DFT results

| Compound | Space group | Case | Method | Remark | Result | experimental value |
|---|---|---|---|---|---|---|
| ordered Ge0.5Si0.5C | R3m | (11-20) face, 7.9 Å film with H-terminated surfaces | HSE06@PBE | - | VBM depth below vacuum 5.39 eV | - |
| pyrite-type SiP2 | Pa-3 | Ge substituting for Si, 1 in 8 | optB86b-vdW | doubtful: it includes the strain energy of another functional's geometry | ΔE_sub 0.71 eV | - |
| InTe | - | 2D sheet | PBEsol | - | VBM depth below vacuum 5.49 eV | - |
| SnPb4Se5 | I4/mmm | - | vdW-DF-cx | doubtful: it includes the strain energy of another functional's geometry | enthalpy of formation -0.59 eV per atom | - |
| Ti2CN | R-3m | neutral Ti vacancy, 28-atom host supercell | LDA | - | N(E) within ~0.4 eV of E_F 0.217 states/eV per atom | - |
| AlYO3 | R-3c | - | PBE | - | a-axis length 5.306 Å; c 12.76 Å; theoretical density 5.250 g/cm3; avg. NN distance r_NN 1.976 Å; shortest nearest-neighbor distance 1.908 Å | AlYO3 (orthorhombic perovskite, Pnma): density 5.35 g/cm³ |
| Ga2Al3P2As3 | Cm | - | HSE06@PBE | - | theoretical widest band gap in the vicinity of the Fermi level 2.123 eV; theoretical HOMO-LUMO gap 2.123 eV | - |
| ThGeTe | I4/mmm | (100) surface, 6.3 Å film | PET-MAD-S 1.6 (machine-learned potential) | doubtful: the cells may differ in a second way, such as a distortion that only some of them made, so their differences needn't come from the stated change | surface energy per unit area 1.06 J/m2 | - |
| NbWS2Se2 | Cm | P substituting for S (next to 2 Nb and 1 W), 1 in 12 | PBE+D3(BJ) | - | ΔE_sub 1.91 eV | - |
| RhK2F6 | P-3m1 | (10-10) face, 9.9 Å thin film | PBEsol | - | surface energy per unit area 0.20 J/m2 | - |
| Al2NP | R-3m | - | r²SCAN | - | a-axis length 3.151 Å; c 16.46 Å | - |
| Au | Fm-3m | (001) surface, 22.4 Å film | r²SCAN | doubtful: it includes the strain energy of another functional's geometry | surface energy per unit area 0.98 J/m2 | Au (Fm-3m): mean surface energy 1.35 J/m² (solid-vapor interface) |
| IrSbTe | Pca21 | (100) face, 12.8 Å thin film | r²SCAN | - | electron affinity χ 4.61 eV | - |
| diamond cubic Si | Fd-3m | - | PBEsol | - | longitudinal wave velocity of the polycrystalline aggregate 8.703 km s⁻¹; transverse sound velocity v_t of the polycrystalline aggregate 5.150 km s⁻¹; θ_D^el 624.9 K | longitudinal speed of sound 9.04 km/s, transverse speed of sound 5.5 km/s, Debye temperature 645 K (cubic, single crystal) |
| Al4Ba | I4/mmm | - | PBEsol | - | volume 23.0 A^3/atom | - |
| NbTa5C6 | P2/m | - | SCAN | - | N(E) within ~0.4 eV of E_F 0.295 states/eV per atom | - |